Computed values

1. PbMnF6 (R-3, rhombohedral): r²SCAN net moment 0.38 μB per atom
2. Mg4CoNiO6 (C2/m, monoclinic): r²SCAN+rVV10 net moment 0.42 μB per atom